First-principles data

compound & space group & method & G-modulus [GPa] & Young modulus [GPa] & expt. \\
\hline
Th3OsRhSb3 & P3m1 & r²SCAN & 43 & 111 & - \\
BaHS(BH4) & Cm & r²SCAN+rVV10 & 7.3 & 19.6 & - \\
rhombohedral silver antimonate (AgSbO3) & R-3c & r²SCAN & 87 & 225 & - \\
Ba2ZnTeO6 & Fm-3m & r²SCAN & 60 & 156 & - \\
monoclinic lithium monophosphide (LiP) & P2_1/c & r²SCAN & 29 & 70 & - \\
Sn4P3S & Pm-3m & GGA-PBEsol & 31 & 83 & - \\
Mg2RhPt & Fm-3m & GGA-PBEsol & 67 & 171 & - \\
orthorhombic LaLuAl2O6 & Pmc2_1 & r²SCAN & 121 & 304 & - \\
tetragonal Li2PtH4 & I4/mmm & r²SCAN+rVV10 & 16.2 & 42.4 & - \\
LiNi2Ga3 & Immm & r²SCAN & 53 & 140 & - \\
orthorhombic magnesium fluoride (MgF2) & Pbcn & r²SCAN & 53 & 136 & MgF2 (P42/mnm): Young's modulus = 114 GPa (polycrystal); MgF2 (rutile, P42/mnm): shear modulus = 54.31 GPa (single crystal, 298 K, Hill average from single-crystal constants, ultrasonic pulse) \\
orthorhombic strontium iodide (SrI2) & Pnma & r²SCAN+rVV10 & 5 & 13.3 & - \\
Mn3GeC & Pm-3m & r²SCAN & 62.1 & 154 & - \\
NpTc3C & Pm-3m & r²SCAN & 114 & 295 & - \\
NaBa4Nb3S12 & P1 & r²SCAN+rVV10 & 8 & 22 & - \\
monoclinic K2CdSnS4 & C2 & r²SCAN & 10.4 & 27.3 & - \\
rutile manganese(II) fluoride & - & r²SCAN+U & 30 & 81 & shear modulus = 30.84 GPa (rutile, 298 K, Hill average from single-crystal elastic constants, resonance) \\
orthorhombic Mo2Ga3B2 & Cmmm & r²SCAN & 83.8 & 220 & - \\
orthorhombic ScCoB2 & Pnma & r²SCAN & 137.6 & 336 & - \\
double perovskite Ba2CdWO6 & - & r²SCAN & 61 & 159 & - \\
cubic boron arsenide & F-43m & r²SCAN & 137 & 310 & shear modulus = 128 GPa (zincblende, single crystal, averaged), Young's modulus = 388 GPa (cubic, single crystal) \\
triclinic Ba3TiS4F2 & P-1 & r²SCAN & 12 & 32 & - \\
monoclinic lanthanum dititanate & - & r²SCAN & 69 & 179 & - \\
GdMnNiB6 & Imm2 & r²SCAN & 150 & 368 & - \\
rhombohedral YAc2CoO6 & R-3 & r²SCAN+U & 38 & 105 & - \\
tetragonal BaPdF4 & I4/mcm & r²SCAN & 14 & 38 & - \\
tetragonal La2InGe2 & P4/mbm & r²SCAN & 35 & 88 & - \\
orthorhombic Cr8Al3B6 & Cmmm & r²SCAN & 157.3 & 365 & - \\
tetragonal LaNi2P2 & I4/mmm & r²SCAN & 50 & 129 & - \\
tetragonal LiLuS2 & I4_1/amd & r²SCAN & 44.4 & 107 & - \\
cubic Ni7Ga8 & Pm-3m & r²SCAN & 53 & 144 & - \\
monoclinic ordered Zr0.75Ti0.25O2 & Pc & r²SCAN & 81.4 & 215 & - \\